Simulation summary

| formula | space group | case | method | remark | E_vac − EF [eV] |
|---|---|---|---|---|---|
| Al3 Co1 Cu2 Sc2 Zr1 | Amm2 | (010) surface plane, t_film = 5.7 Å | TM | - | 3.26 |
| La2PtGa | P21/m | (100) surface, 11.4 Å film | r2SCAN+SOC | - | 3.15 |
| As1 Ba1 Bi1 Cu1 | P4/nmm | (100) surface plane, t_film = 6.5 Å | r2SCAN | - | 3.60 |
| Co2 Cu1 Ti3 | P-3m1 | (10-10) surface plane, t_film = 10.9 Å | BEEF-vdW | doubtful | 3.99 |
| Ir1 Sr1 Ta1 | P4/nmm | (100) surface plane, t_film = 4.5 Å | MVS | - | 2.28 |
| Fe1 Sb1 V1 | P6_3/mmc | (11-20) surface plane, t_film = 8.7 Å | PBEsol | doubtful | 4.50 |
| Cd1 Ge1 Li2 | Fm-3m | (110) surface plane, t_film = 4.5 Å | r2SCAN | doubtful | 3.53 |
| Mo3 Ti1 | - | (010) film, ≈9-Å-thick layer, film plane {110} in the underlying cubic frame | HSE12s+SOC | - | 4.60 |